compound	space group	case	method	DOS near E_F (about ±0.4 eV) [states/eV per atom]
TaCr2	Fd-3m	Ag substituting for Ta, 1 in 8	HSE	0.506